With PBEsol ΔSCF on r2SCAN geometries, we obtain for the Ga–Ga complex (Ga_Al–Ga_Al) in α-Al₂O₃ (charge 0, atom: Ga with 6 O at 1.90 to 2.05 Å, part of the defect) (remark: such values missed their lab check, which had only other elements) a Ga 2p BE shift referenced to the gallium-on-aluminum defect with charge 0 of -0.06 eV.
Calculations on the (42-61) twin boundary in WC-type TaN with DFT-PBEsol (remark: not checked against measurements) yield a grain boundary energy per unit area of 3.004 J/m^2.
Calculations on Si₂H₆* → SiH₃SiH₂* + H* on Si-terminated C54-TiSi₂(111) with 5.9 I/nm² preadsorbed (surface cell area 1.36 nm²) with harmonic transition-state theory on RPBE//rev-vdW-DF2 (remark: the layer has a lower arrangement that the search missed; the surface itself rearranges; the layer rearranges into a higher form than its reference, and a lower one may exist; the reactant is unbound in this method, so this means little) yield a log10 k_fwd (s⁻¹) at 200 °C of 0.4, a log10 k_fwd (s⁻¹) at 300 °C of 2.3 and a log10 k_fwd (s⁻¹) at 400 °C of 3.6.
With DFT-PBEsol, we obtain for H diffusion along the Σ13 (31-40)[0001] symmetric tilt grain boundary in hcp Ru (remark: the same calculation in r2SCAN missed its lab check) a segregation energy referenced to the solute's lowest-energy site in bulk Ru (negative values favor segregation) of -0.21 eV.
With r2SCAN on r2SCAN+rVV10 geometries, we obtain for the reaction Si-O + H2S → Si-SH + H-O of one molecule with one Si-O bond in BPSG with an atomic ratio B:P:Si = 3:2:14 (modeled as Si₂₈B₆P₄O₇₅) (single 1.62 Å bond picked for low TS energy, attacked Si 4-fold coordinated by O, leaving O 2-fold coordinated by Si, bond angle at that O 144°) (remark: not checked against measurements; the glass is a bond-switching model) an initial-state energy (molecule next to the bond) referenced to the free gas and the bare glass of 0.00 eV.
With r2SCAN on HSE06 geometries, we obtain for Hg on Si's site in 4H-SiC in P63mc (4H polytype, charge -1, spin 1/2, on the hexagonal site of Si, about C1 symmetry, nucleus: C with 3 Si at 1.82 to 1.85 Å and 1 Hg at 2.17 Å, 3.51 Å from the atom with the most spin) a Voronoi atomic spin population ρ of 0.181 electrons.
Calculations on amorphous gallium zinc oxide (1:5 Ga:Zn) with one O replaced by F (O site, original bond lengths 1.87 Å (Ga) and 2.02, 2.03, 2.12 Å (Zn)) with DD-PBE0 (remark: a learned potential made the glass; not checked against measurements; one site in one model; includes a lasting rearrangement of the glass) yield an energy change on filling the oxygen vacancy from ½F₂ (charge 0 before and +1 after, Fermi level at the conduction band edge, negative if favourable) of -4.59 eV and an energy change on filling the oxygen vacancy from ½F₂ (charge +2 before and +1 after, Fermi level at the conduction band edge, negative if favourable) of -5.52 eV.
Calculations on Re on Sn's site in tetragonal rutile SnO2 (charge +2, spin 1/2, about D2h symmetry, nucleus: O with 3 Sn at 2.04 to 2.07 Å, 5.67 Å from the atom with the most spin, mean of 4 alike) with DFT-HSE06 yield a ¹⁷O HFC principal value A_ii (lowest in magnitude) of -0.48 MHz, an intermediate-magnitude principal value of the ¹⁷O hyperfine tensor of -0.49 MHz, an oxygen-17 hyperfine interaction tensor eigenvalue farthest from zero of -1.05 MHz and a core contribution to the ¹⁷O Fermi contact term of 0.09 MHz.